stannic oxide (space group I41/amd, No. 141), at the lattice parameters of TiO2 / r2SCAN / mean electron effective mass 0.31 electron masses [measured: unstrained SnO2 (P42/mnm): electron mass = 0.3 m_e (density-of-states)]
HgZn5S4Se2 (space group Cm, No. 8), +0.5% equibiaxial strain in (001) / PBE / mean electron effective mass 0.11 electron masses
CaZnSeTe (space group R3m, No. 160) / GLLB-SC / mean electron effective mass 0.15 electron masses
Al2O3 (space group Pna21), +4.5% shear strain between [001] and [010] / PBE / mean electron effective mass 0.37 electron masses
ScAlN2 (space group C2/m, No. 12) / PBE / mean electron effective mass 0.57 electron masses
NaLiNb2O6 (space group R3, No. 146) / PBE (remark: doubtful) / mean electron effective mass 1.57 electron masses
wurtzite magnesia / PBEsol / mean electron effective mass 0.34 electron masses
In3AlP4 (space group R3m, No. 160) / PBEsol / mean electron effective mass 0.09 electron masses
Mg2GeSiN4 (space group Pc, No. 7), shear strain of +4.5% between the [100] and [010] directions / r2SCAN / mean electron effective mass 0.31 electron masses
Cs4BiTaBr12 (space group P-3m1, No. 164) / PBE (remark: doubtful) / mean electron effective mass 2.79 electron masses
Rb2AgInF6 (space group Fm-3m, No. 225) / PBEsol+D3 / mean electron effective mass 0.45 electron masses
CsKAgSbCl6 (space group P4/nmm) / PBE / mean electron effective mass 0.35 electron masses
BaAl2SnO6 (space group R32, No. 155), 6 GPa / PBE / mean electron effective mass 0.19 electron masses
Li3BiO4 (space group Pmn21) / TPSS / mean electron effective mass 0.51 electron masses
TiSiO4 (space group P-3m1) / r2SCAN / mean electron effective mass 1.28 electron masses
Al6N5P (space group P-6m2, No. 187) / PBE+D3 / mean electron effective mass 0.23 electron masses